scalar-relativistic PBE0 gives the isolated neutral As–Au diatomic system (lowest-energy state found, with respect to the isolated atoms) (remark: not checked against measurements) an interaction energy (0.8 Å apart) of 549.5 eV, an interaction energy (0.9 Å apart) of 340.2 eV, an interaction energy (1 Å apart) of 212.8 eV, an interaction energy (1.1 Å apart) of 132.2 eV, an interaction energy (1.2 Å apart) of 81.97 eV and an interaction energy (1.3 Å apart) of 50.72 eV. HSE06 on r2SCAN+rVV10 geometries predicts that monoclinic (P21/c) Hf0.5Zr0.5O2 with Sr on 3.12% of the cation sites and compensating vacancies on 1.56% of the O sites (clamped to the polar phase's (111) plane at +2% biaxial strain, in its own lowest orientation, one quasi-random Zr16Hf15SrO63 cell) (remark: not checked against measurements) has a calculated band gap (counting any defect levels) of 5.17 eV. r²SCAN gives a Zn atom (bonded to 5 O; 3.92 Å from the defect) at an O vacancy (charge +2; the missing O was bonded to 1 In and 3 Zn; nearest metals Zn at 2.0 Å, Zn at 2.0 Å, Zn at 2.3 Å, In at 2.7 Å and In at 3.3 Å) in amorphous In-Zn oxide (In:Zn = 2:1) (remark: such values missed their lab check; a learned potential made the glass) a quadrupole coupling C_Q of ⁶⁷Zn of 8.1 MHz and a field-gradient asymmetry η of 0.45. RPBE ΔSCF on r2SCAN+rVV10 geometries gives a Cl atom (bonded to W) of intact adsorbed WCl5 on adsorbate-free Ru (0001) facet (coverage = 0.99/nm2) (remark: not checked against measurements; at best metastable, as a reacted form is lower; a charge-transfer final state, so the main line may lie higher) a core-level Cl 2p3/2 binding-energy shift (relative to Cl bonded to H in gaseous HCl, after adding the adsorbate-free surface's work function) of -4.84 eV.